Simulation summary

formula, space group, system, theory, remark, result
Fe4MnTa, "P-6m2, No. 187", keeping the VMnFe4 lattice, DFT-PBEsol, doubtful, spin polarization ratio near the Fermi energy 0.88 %; maximum local spin moment 1.798 μ_B
W2NbGeSi5, "Cm, No. 8", -, PET-OMat-S (machine-learned potential), -, lowest q = 0 optical phonon frequency ν_opt (minus sign if imaginary) 120.4 cm-1
VTaTe4, P2/m, on the lattice of VPtTe4, DFT-PBEsol, -, DOS within ~0.2 eV of EF 0.672 states/eV per atom; spin polarization ratio near the Fermi energy 43.31 %; maximum local spin moment 1.729 μ_B
ZrTiAs2, P3m1, P3m1 order with 32% unlike pairs, DFT-PBE, doubtful: it includes the strain energy of another functional's geometry, ΔE relative to the P-6m2 ordered structure (27% unlike pairs) 1.206 meV atom⁻¹
Ga2Rh3La, "P6/mmm, No. 191", -, DFT-PBEsol, -, average volume per atom 17.1 Å^3/atom
SiGe11, "P3m1, No. 156", -, DFT-PBEsol, -, E_f 0.02 eV atom⁻¹
LiPO2H2, "C2/m, No. 12", -, PBE+D4, -, average electron effective mass 1.02 m₀
L10 FePd, P4/mmm, -, MACE-MPA-0 (machine-learned potential), -, E_f -0.05 eV atom⁻¹